Simulation summary

orthorhombic GeSe, C_i defect by r2SCAN+rVV10 with HSE06 band edges (remark: a lower state may be missing; a charge may not be stable) => transition level ε(−/2−) measured from the VBM 0.53 eV, transition level ε(−/2−) measured down from the CBM 0.83 eV
α-quartz SiO2, Cu_i defect, net spin 1 μB at charge +2 and 0 μB at charge +1, in a metastable form at charge +1 by HISS (remark: this method missed its lab check) => transition level ε(2+/+) measured from the VBM 1.97 eV, transition level ε(2+/+) measured down from the CBM 7.01 eV